At the DFT-r2SCAN level, In diffusion along the coincidence-site-lattice interface between Rh(111) and O-terminated α-quartz SiO2(0001) (commensurate 13:4 interface supercell, rotated 13.9°, SiO2 strained -1.5%/-1.5%) (remark: this method missed its lab check; an idealized interface; metastable, as the host can rebuild around the defect) shows an energy of the In interstitial/interstitialcy relative to the lowest-energy In configuration there of 0.82 eV.